Calculated properties

crystal	system	functional	remark	result
AlMe2Cl adsorbed on bare cubic TaN(100), distorted	coverage 0.65 per nm², intact	r2SCAN+rVV10	this method missed its lab check; the thin slab distorts; the surface is metastable, as it has a lower form	E_ad with ½ E([AlMe2Cl]2) as the gas-phase reference -2.08 eV
non-crystalline In-Ga oxide of metal composition In:Ga = 1:1	O atom (bonded to 2 In and 2 Ga at 1.94 to 2.42 Å), defect-free, quenched sample 1	LAK on r2SCAN geometries	such values missed their lab check; a learned potential made the glass	C_Q (e²qQ/h) of ¹⁷O 2.90 MHz
non-crystalline In₂O₃	O atom (bonded to 4 In; 3.49 Å from the defect) at interstitial H (charge -1; as a hydroxyl; nearest metals In at 2.3 Å, In at 2.6 Å, In at 2.7 Å, In at 2.8 Å and In at 3.0 Å)	r2SCAN meta-GGA	such values missed their lab check; a learned potential made the glass; it may ionize in a larger cell; metals trap two of the electrons, and in HSE06 such forms are almost never as stable as charge +1; includes a lasting rearrangement of the glass	C_Q (e²qQ/h) of ¹⁷O 1.79 MHz; electric field gradient asymmetry parameter 0.49
reaction Al(CH2CHCH2)(N(CH3)2)* → Al(N(CH3)2)* + CH2CHCH2* on Al/Co-terminated CoAl(110)	-	harmonic transition-state theory on r2SCAN+rVV10//rev-vdW-DF2	the same calculation in rev-vdW-DF2 missed its lab check on barriers; the slab's lower magnetic state isn't used	log10(k_1/s⁻¹), forward step, T = 200 °C 12.6; log10(k_1/s⁻¹), forward step, T = 300 °C 12.9; log10(k_1/s⁻¹), forward step, T = 400 °C 13.1; lg(k_rev/s⁻¹) at 300 °C, site-normalised, unit coverages 8.4